{"formula": "monoclinic ordered Sc0.75In0.25N", "sg": "C2/c", "xc": "PET-OMat-S (machine-learned potential)", "relative energy taking the C2/m atomic ordering with 42% unlike-species pairs as zero [meV/atom]": -0.447}
{"formula": "orthorhombic In1 N4 Y3", "sg": "Cmmm", "xc": "MS2", "remark": "doubtful: it includes the strain energy of another functional's geometry", "relative energy taking the C2/m atomic ordering with 42% unlike-species pairs as zero [meV/atom]": 1.478}